Simulation summary

- RuZrN2 (space group R-3m): HSE06@PBE calculated energy band gap 1.7 eV